Crystal & Symmetry & Theory & Formation energy per atom [eV/atom] \\
\hline
NbAg & P4/nmm & TM & 0.12 \\